Crystal & Symmetry & System & Functional & Result \\
\hline
Ca₂MgO₃(112̄0) surface & P3̄m1, no. 164 & 9.7 Å film & r2SCAN+D3(BJ) & theoretical band gap 2.87 eV \\
BaLaNi2As2 & P-3m1 & - & HSEsol & density of electronic states g(E) within roughly 0.2 eV on either side of the Fermi level 0.261 states/eV per atom \\